monoclinic Y5ZrSb6 in C2/m, #12
functional: WC
DOS near E_F (about ±0.4 eV): 0.304 states/eV per atom

Co2PtTe4 in Fd-3m, neutral Pt-on-Co antisite, 28-atom cell
functional: r2SCAN+rVV10
DOS near E_F (about ±0.4 eV): 0.348 states/eV per atom